[HSE06 hybrid DFT] beta-Si3N4, complex formed by germanium at the silicon position and boron at the silicon position, charge 0, spin 1/2, about Cs symmetry, nucleus: Ge with 4 N at 1.81 to 1.89 Å, part of the defect, 1.89 Å from the atom with the most spin (remark: the isotropic part lacks core polarization): ⁷³Ge principal hyperfine coupling constant of smallest magnitude = 14.1 MHz, intermediate-magnitude principal value of the ⁷³Ge hyperfine tensor = 14.3 MHz, largest-magnitude principal value of the ⁷³Ge hyperfine tensor = 16.0 MHz
[HSE06 hybrid DFT] alpha-quartz GeO2, yttrium at the germanium position, charge 0, spin 1/2, about C1 symmetry, nucleus: Ge with 4 O at 1.73 to 1.74 Å, 4.43 Å from the atom with the most spin (remark: a lower, rearranged state exists; the isotropic part lacks core polarization): ⁷³Ge principal hyperfine coupling constant of smallest magnitude = 0.74 MHz, intermediate-magnitude principal value of the ⁷³Ge hyperfine tensor = 0.78 MHz, largest-magnitude principal value of the ⁷³Ge hyperfine tensor = 0.80 MHz
[HSE06 hybrid DFT] diamond-cubic Ge (space group Fd-3m), interstitial Mn, at the measured lattice, charge +1, spin 2, about C3v symmetry, nucleus: Ge with 4 Ge at 2.45 to 2.51 Å and 1 Mn at 2.86 Å, 2.86 Å from the atom with the most spin, mean of 3 alike (remark: the isotropic part lacks core polarization): ⁷³Ge principal hyperfine coupling constant of smallest magnitude = -2.29 MHz, intermediate-magnitude principal value of the ⁷³Ge hyperfine tensor = -2.67 MHz, largest-magnitude principal value of the ⁷³Ge hyperfine tensor = -4.22 MHz
[HSE06 hybrid DFT] AlN, complex formed by yttrium at the aluminum position and germanium at the aluminum position, charge 0, spin 1/2, about C1 symmetry, nucleus: Ge with 4 N at 1.91 to 1.96 Å, part of the defect and with the most spin (remark: this charge is never the stable one; the isotropic part lacks core polarization): ⁷³Ge principal hyperfine coupling constant of smallest magnitude = -250 MHz, intermediate-magnitude principal value of the ⁷³Ge hyperfine tensor = -250 MHz, largest-magnitude principal value of the ⁷³Ge hyperfine tensor = -282 MHz